Computed values

Calculations on Hf-substituted GaAs (F-43m, 3.12% Hf occupancy on the Ga site, 6.9×10²⁰ cm⁻³) (periodic dopants in charge state q = 0, undoped lattice parameters from r2SCAN) with DFT-r2SCAN (remark: not checked against measurements; rough, as the carriers share unlike valleys) yield a calculated E$_g$(strained) − E$_g$(unstrained) for the dopant-induced lattice strain alone of -0.074 eV.